formula, space group, system, functional, remark, result
Ga-site vacancy close to the Al2O3/In0.5Ga0.5As(001) interface (As-terminated substrate), -, "distance 5.4 Å into In0.5Ga0.5As from interface 2, As-terminated (001) lower face of In0.5Ga0.5As meeting Al2O3, site coordinated by 4 As", TASK, one site in one model; a metastable level in HSE06; the defect moves or rebonds away from this site; includes a wider rearrangement of the stack; not converged with the cell's size; the same calculation in HSE06 missed its lab check, thermodynamic charge transition level ε(+1/0) referenced to the In0.5Ga0.5As valence band maximum 0.35 eV
aqueous cleavage of the Hf-O bond in Hf(OH)3-OAl(OH)2(H2O) (cluster model of doped or mixed HfO2) by H2O2 with its O-O bond intact, -, "3 added explicit waters, c(etchant) = 1 mol/L, via initial addition of the new group to the metal", PBE0-D3(BJ)/SMD//B3LYP-D4, "this method missed its lab check; the metal has fewer neighbors than in many solids, so may react far more easily than its film; the metal may hold too few waters; ωB97M-V's barriers on metals are below measured ones; forms with a further bridge, which can be much lower, were left out", log10 of the per-bond transition state theory rate in s⁻¹ at 25 °C in 1 M etchant 5.8
β-Si3N4(10-10) with 4.5 NH2 and 4.5 NH per nm², -, "reaction N-H* + WF6 → N-WF5* + HF (first ligand exchange), 1.32 nm² cell", rev-vdW-DF2//r2SCAN+rVV10, r2SCAN+rVV10 missed its lab check on barriers; other bonds change too, "transition-state energy above the adsorbed reactants 0.83 eV; saddle-point energy relative to the reactant asymptote -0.20 eV; E_a,rev (from adsorbed products) 1.07 eV; largest energy rise from any state to any later state along the reaction coordinate, including product desorption 0.83 eV"
"N-substituted SrZrO3 perovskite (2 N replacing O, 1 O vacancy, 8-f.u. cell)", -, "stress-free P1 structure, lowest-energy arrangement identified", r2SCAN+rVV10, not checked against measurements, average bond length at the Sr sites 2.690 Å; min. Sr bond length 2.487 Å; effective co-ordination number of strontium 7.6; largest strontium shift from the ideal position 0.21 Å; average bond length at the Zr sites 2.090 Å; min. Zr bond length 1.932 Å
prereaction complex for the ligand exchange ReCl5(g) + SiH(CH3)3(g) → ReHCl4(g) + SiCl(CH3)3(g), -, S = 1, r2SCAN-D4//ωB97X-D3(BJ) (ωB97X-V for some structures), not checked against measurements; strong spin-orbit coupling is left out, ΔH_298 with respect to the isolated reactants -49.0 kJ mol⁻¹
gaseous ZnMeEt, -, name: ethyl(methyl)zinc, G0W0@ωB97X-D3(BJ)//ωB97X-D3(BJ), not checked against measurements, "binding energy of occupied level 2, counted from the highest, with levels of like energy grouped 11.1 eV; binding energy of occupied level 3, counted from the highest, with levels of like energy grouped 12.3 eV; binding energy of occupied level 4, counted from the highest, with levels of like energy grouped 12.6 eV; binding energy of occupied level 5, counted from the highest, with levels of like energy grouped 13.5 eV; binding energy of occupied level 6, counted from the highest, with levels of like energy grouped 14.3 eV; binding energy of occupied level 7, counted from the highest, with levels of like energy grouped 14.9 eV"
alpha-Al2O3, R-3c, "Ga on Al's site next to a vacancy of Al, charge -2, spin 1/2, about C1 symmetry, nucleus: O with 3 Al at 1.77 to 1.85 Å, 2.71 Å from the atom with the most spin", DD-PBE0 on HSE06 geometries, -, ¹⁷O isotropic hyperfine coupling constant -4.76 MHz; electron–nuclear dipolar coupling constant T for ¹⁷O (A∥ = A_iso + 2T) -3.85 MHz; C_Q(¹⁷O) 3.93 MHz; spin-up minus spin-down electron count in the atom's Voronoi cell 0.019 electrons
ZrB2, P6/mmm, Sn on B's site, r2SCAN, not checked against measurements; may not be converged with the cell's size, "Sn impurity formation energy, referenced to bulk Sn and bulk B 6.88 eV"
"diamond(100)-(2×1) surface with H on both atoms of every dimer, one each, following adsorption of 2.0 HCl per nm²", -, "removal of one surface atom as CH2(g), simulation cell with a 1.01 nm² cross-section parallel to the surface", rev-vdW-DF2//r2SCAN+rVV10, "not checked against measurements; a rebuilt layer, which a real surface needn't reach; an upper bound", "removal energy of the most easily removed site found, with surface species providing any ligands 5.94 eV"
solid Cu3(C9H24N3Si2)2(hmds) (C9H24N3Si2 has SMILES CN(C)C(=N[Si](C)(C)C)[N-][Si](C)(C)C), -, "molecular crystal, space group C2/c, 2 formula units per primitive cell", rev-vdW-DF2, -, calculated density 1.311 g/cc; unit cell dimension along the unique axis 18.516 Å; lowest optical phonon frequency at q = 0 9 1/cm
the reaction Al(C2H5)3* → Al(C2H5)2* + C2H5* on Al-terminated γ-TiAl(110) precovered with 8.8 CH3 per nm², -, 1.37 nm² cell, RPBE//rev-vdW-DF2, "the surface itself rearranges; the layer has a lower arrangement that the search missed; the search may have missed a lower arrangement of the layer; may include a further rebuilding of the surface; the layer is metastable; the reactant is unbound in this method, so this means little", E_a from the adsorbed reactant 2.68 eV
bare monoclinic ZrO2(-111) slab, -, "one impact of a neutral 25 eV Ar atom, target at 0 K, bombarded at normal incidence, line of incidence 0.79 Å from O (1.2 Å below the surface) and 1.61 Å from Zr (1.2 Å below), depth zero at the highest host atom, negative on the vacuum side", r2SCAN molecular dynamics, "one trajectory, not a mean", r(projectile–nearest atom) at t = 1.2 fs 3.70 Å; r(projectile–nearest atom) at t = 7.1 fs 3.21 Å; r(projectile–nearest atom) at t = 13 fs 2.80 Å; r(projectile–nearest atom) at t = 18.9 fs 2.32 Å; r(projectile–nearest atom) at t = 25 fs 1.84 Å; r(projectile–nearest atom) at t = 31.7 fs 1.76 Å
a-HfO2-coated a-InGaZnO4, -, O atom (bonded to 1 Ga at 1.84 Å and 2 In at 2.12 to 2.17 Å; 5.5 Å from the defect's centre; 3.4 Å into the amorphous InGaZnO4 from the other interface) at an O vacancy (charge 0; 6.5 Å into the amorphous InGaZnO4 from the interface) in a stack, r2SCAN ΔSCF on HSE06 geometries, atoms' shifts narrowly missed their lab check; one small model of the interface, O 1s core-level shift relative to the same atom in the defect-free structure -0.08 eV
4H-SiC, -, "defect pair of a native carbon interstitial and a fluorine interstitial (C_i–F_i), 4H polytype, charge -3, atom: F with 4 Si at 1.89 to 1.98 Å and 7 C at 2.30 to 2.43 Å, part of the defect", HSE06 ΔSCF on r2SCAN geometries, "such values missed their lab check, which had only other elements", ΔE_B(F 1s) relative to F_C (q = +1) -3.40 eV
"Ru(0001), with a quarter layer of O in hcp hollows (2×2)", -, "band of the rock of CH3 bonded to C (mixed with the twist of CH2 bonded to C and Zn; the highest in wavenumber of 4 such; one mode per cell) at the reacting site after the step ZnEt2 → ZnEt* + Et*, cell covering 1.0 square nanometres", rev-vdW-DF2, not checked against measurements; the product may have lower forms, "integrated IR absorption intensity per cell, polarised along the surface normal 0.0 km/mol"
wet chemical oxidation of the Si-Si bond in silicon (cluster model SiH(OH)2-SiH3) by aqueous ClO⁻, -, "concerted oxidation pathway, an alternative to the lowest one located, 3 additional explicit waters, etchant concentration 1 mol/L", ωB97M-V/C-PCM//B3LYP-D4, "this method missed its lab check; rough, as a constrained structure stands in for a saddle; only the oxidant's O transfer was searched, and its Cl transfer may be much faster", "overall free-energy barrier ΔG‡ (25 °C, largest climb from the reactants or any earlier minimum) 40.8 kJ mol⁻¹"
oxygen-vacancy–nitrogen complex near the interface of an amorphous Al2O3 film on amorphous InGa3Zn2O8, -, "d_int = 1.1 Å (in a-InGa3Zn2O8, from interface #1)", HSE06, one site in one model, "q_IAO(N), charge state +3 -0.10 e"
amorphous oxide of In and Zn in the atomic ratio 2:1, -, "Zn atom (bonded to 5 O at 1.99 to 2.24 Å), quenched sample no. 7, free of defects", r2SCAN with semicore states, such values missed their lab check; a learned potential made the glass, electric quadrupole interaction constant C_Q(⁶⁷Zn) 12.3 MHz
amorphous In-Ga-Zn oxide (In:Ga:Zn = 5:1:6), -, "O atom (bonded to 1 In and 3 Zn; 3.21 Å from the defect) at interstitial H (charge -1; as a hydroxyl; nearest metals Zn at 2.6 Å, In at 2.7 Å, Ga at 2.8 Å, Zn at 2.8 Å and In at 2.8 Å)", HSE06 on r2SCAN geometries, "such values missed their lab check; a learned potential made the glass; it may ionize in a larger cell; metals trap two of the electrons, and in HSE06 such forms are almost never as stable as charge +1; the sign means little, as η is near 1", ¹⁷O C_Q 2.57 MHz
Si, -, "defect pair of bismuth at a substitutional site and tellurium at a substitutional site (Bi_Si–Te_Si), spin-polarized, total moment 0 μB at charge state +1 and 1 μB at charge state 0", HSE06, it has rearranged away from the named sites; depends on the cell's size; such values missed their lab check, emission linewidth at 0 K for hole capture by the 0 charge state 0.07 eV
the reaction MoH2Cp2* + H* → MoH2(Cp)* + CpH* on Mo(111), -, -, harmonic transition-state theory on optB88-vdW//rev-vdW-DF2, "the same calculation in rev-vdW-DF2 missed its lab check on barriers; an adsorbate's ring lies on the surface, and has nearly left its metal; the saddle is only one stage's, and another may be higher; the barrier may be far too high, as the path may not begin at the reactant's lowest pose; DFT didn't follow the whole path", "log10 of the forward rate coefficient in s⁻¹ per surface site at 200 °C, for unit coverages of the reactants -7.0; log10 of the forward rate coefficient in s⁻¹ per surface site at 300 °C, for unit coverages of the reactants -3.5; log10 of the forward rate coefficient in s⁻¹ per surface site at 400 °C, for unit coverages of the reactants -1.0"
Si3N4 on the polar faces of Al0.25Ga0.75N, -, "N atom (bonded to 1 N at 1.64 Å, 2 Si at 1.77 to 1.82 Å and 1 Ga at 2.06 Å; 2.7 Å from the defect's centre; 1.4 Å into the amorphous Si3N4 from the interface at the metal face (0001) of Al0.25Ga0.75N) at an N dangling bond (backed by two Si and one Ga) (charge +1; 1.3 Å into the amorphous Si3N4 from the interface at the metal face (0001) of Al0.25Ga0.75N) in a stack", HSE06 ΔSCF, atoms' shifts narrowly missed their lab check; one small model of the interface; includes a wider rearrangement of the stack; includes this model's interface dipole, N 1s CLS vs. the mean BE in the defect-free Al0.25Ga0.75N interior 2.01 eV
zinc-blende AlAs, F-43m, "Ca migration by the interstitial mechanism, path: the lowest for long-range travel, charge +2", HSE06, not checked against measurements, "lowest eigenvalue of the saddle-point elastic dipole tensor relative to the orientation-averaged ground state (positive for lattice expansion) -5.9 eV; ΔP_2 (ΔP_1 ≤ ΔP_2 ≤ ΔP_3), principal values of the saddle-point elastic dipole minus the orientation-averaged ground-state dipole, positive = expansive 7.9 eV; largest principal value of the saddle-point elastic dipole tensor relative to the orientationally averaged ground-state dipole tensor (positive for lattice expansion) 7.9 eV"
"hydroxyl-covered m-HfO2(-111) with terminal OH at 2.3/nm², bridging OH at 2.3/nm² and H2O at 2.3/nm²", -, "intact adsorbed acetylacetone (enol), θ = 0.76 nm⁻²", r2SCAN on r2SCAN+rVV10 geometries, "at best metastable, as a reacted form is lower", vacuum-level shift upon adsorption (vs. the adsorbate-free surface) -1.09 eV